When the Al_Si defect near the interface of SiO$_2$ with the polar faces of Al$_{0.25}$Ga$_{0.75}$N (5.9 Å on the a-SiO$_2$ side of interface 1, Al$_{0.25}$Ga$_{0.75}$N(0001) metal face, site bonded to 4 O atoms) is calculated with DFT-HSE06 (remark: one site in one model; this method missed its lab check), the energy of the 0/-1 transition level relative to the valence-band edge of Al$_{0.25}$Ga$_{0.75}$N is 0.64 eV, the E$_c$ − E(0/-1), Al$_{0.25}$Ga$_{0.75}$N is 3.08 eV, the E$_t$ − E$_v$ (0/-1), a-SiO$_2$ is 1.67 eV and the CTL (0/-1) depth below the a-SiO$_2$ CBM is 5.81 eV.